DFT results

Task: estimate the transition-state theory on r²SCAN+rVV10 result for MoO2Cl2 adsorbed on a full inhibitor layer of 2,2,6,6-tetramethyl-3,5-heptanedione (enol) (bound by Hthd + OH* → C11H19O2* + H2O; 1.4 per nm²), less one molecule per cell, on amorphous SiO$_2$ film surface with an areal OH density of 4.1/nm² (lateral cell area 1.45 nm², under 10 Pa of gas) (remark: not checked against measurements; one patch of a glass that a learned potential made; the slab has a lower form; with estimated vibrations).
Answer: log10 of the equilibrium fractional coverage by the intact molecule at 400 °C, ignoring reactions -6.5

Task: estimate the transition-state theory on rev-vdW-DF2//r²SCAN+rVV10 result for tetrakis(ethylmethylamido)hafnium adsorbed on bare Cu(111) (1.48 nm² cell, gas at 10 Pa) (remark: this method missed its lab check on desorption).
Answer: log10 of the equilibrium fractional coverage by the intact molecule at 250 °C, ignoring reactions -5.7